First-principles data

low-density a-InGaZnO4 (ρ = 5.53 g/cm³), O atom (bonded to 1 Ga and 2 Zn; 3.11 Å from the defect) at interstitial H (charge -1; as H on metal; nearest metals Zn at 1.6 Å, Zn at 1.7 Å, In at 2.3 Å, Ga at 3.3 Å and Zn at 3.5 Å) by r2SCAN (remark: not checked against measurements; a learned potential made the glass; usually not the lowest form at this charge; without the cell's charged background, about 0.2 eV higher per unit of positive charge; with the core hole its sign may differ) → initial-state O 1s binding energy relative to the average for oxygen in the defect-free film -0.07 eV, O 1s binding energy shift in the initial-state approximation, relative to the same atom without the defect -0.42 eV